Calculated properties

Within TM, FeS4Zn3 (I-42m, No. 121) is found to have a N(E) within ~0.2 eV of EF of 0.535 states/eV per atom, a spin polarisation in the vicinity of the Fermi level of -99.99 % and a maximum atom-resolved spin moment of 3.261 Bohr magnetons.